DFT results

Formula & Symmetry & Case & Functional & Result \\
\hline
CsVO2(SeO3) & P21 & (100) surface, ending in O over O and Se and, on the other side, ending in O over O & r²SCAN & surface energy averaged over both terminations 0.24 J m-2; E − E$_{VBM}$ of occupied surface states 0.32 eV; mean surface stress (f$_{xx}$ + f$_{yy}$)/2 (tension positive) 0.2 N/m \\
monoclinic BiMn$_{7}$O$_{12}$(20$\bar{1}$) surface & #8 & terminated by 2 O, with O and 3 Mn beneath and, on the other side, terminated by 2 O, with Mn$_{4}$O beneath & r²SCAN & surface energy averaged over both terminations 0.99 J m-2; mean surface stress (f$_{xx}$ + f$_{yy}$)/2 (tension positive) 3.0 N/m \\
Zr5Sn3 & P63/mcm & (10-11) surface, ending in 2 Zr over Sn and, on the other side, ending in Sn over Zr & r²SCAN & surface energy averaged over both terminations 1.72 J m-2; mean surface stress (f$_{xx}$ + f$_{yy}$)/2 (tension positive) 1.5 N/m \\
type-II clathrate CsNa$_{2}$Si$_{17}$(110) surface & - & terminated by 2 Si, with Na and 3 Si beneath and, on the other side, terminated by 2 Si, with 3 Si beneath & r²SCAN & surface energy averaged over both terminations 0.93 J m-2; mean surface stress (f$_{xx}$ + f$_{yy}$)/2 (tension positive) -0.5 N/m \\
tetragonal MnCo$_{3}$Ga$_{4}$(100) surface & #123 & terminated by 4 Ga, with MnCo$_{3}$ beneath and, on the other side, MnCo$_{3}$-terminated, with 4 Ga beneath & r²SCAN & surface energy averaged over both terminations 2.00 J m-2; mean surface stress (f$_{xx}$ + f$_{yy}$)/2 (tension positive) 1.7 N/m \\
orthorhombic NiGe$_{2}$(100) surface & #64 & terminated by 2 Ge, with Ni beneath and, on the other side, Ni-terminated, with 2 Ge beneath & r²SCAN & surface energy averaged over both terminations 1.30 J m-2; mean surface stress (f$_{xx}$ + f$_{yy}$)/2 (tension positive) 2.4 N/m \\
hexagonal MgCr$_{6}$P$_{4}$(0001) surface & #187 & Cr$_{3}$P$_{3}$-terminated, with MgCr$_{3}$P beneath and, on the other side, MgCr$_{3}$P-terminated, with Cr$_{3}$P$_{3}$ beneath & r²SCAN & surface energy averaged over both terminations 1.74 J m-2; mean surface stress (f$_{xx}$ + f$_{yy}$)/2 (tension positive) -0.7 N/m \\
Co2CrGa & Fm-3m & (111) surface, ending in Cr over Co and, on the other side, ending in Co over Ga & r²SCAN & surface energy averaged over both terminations 2.52 J m-2; mean surface stress (f$_{xx}$ + f$_{yy}$)/2 (tension positive) -1.3 N/m \\